Simulation summary

Formula, Space group, Theory, Shear modulus [GPa], Modulus of elasticity in tension [GPa]
Ba9Ca17PdO27, P3m1, PBEsol, 56, 141
monoclinic ScNiGa, C2/m, r2SCAN, 40, 108
Sr9Sn3N2, P-3m1, r2SCAN, 24, 59
Sr2YAg5S6, C2/m, r2SCAN, 21, 56